DFT results

[r2SCAN-D4//ωB97X-D3(BJ)] dissociative attachment process e + CoBr(CO) → Br + Co(CO)⁻ in the gas phase (remark: not checked against measurements): thermochemical threshold energy at 0 K = 3.13 eV
[CCSD(T)//ωB97X-D3(BJ)] gas-phase dissociative ionization e⁻ + InH2(NMe3) → InH2 + NMe3⁺ + 2 e⁻ (remark: not checked against measurements): thermochemical threshold energy at 0 K = 8.66 eV
[PBE0-D3(BJ)//ωB97X-D3(BJ)] gas-phase dissociative electron attachment e⁻ + W(NtBu)2(NMe2) → W(NtBu)2⁻ + NMe2 (remark: not checked against measurements): thermochemical threshold energy at 0 K = 2.72 eV
[CCSD(T)//ωB97X-D3(BJ)] the gas-phase dissociative ionization e⁻ + LiF → Li⁺ + F + 2 e⁻ (remark: not checked against measurements): thermochemical threshold energy at 0 K = 11.28 eV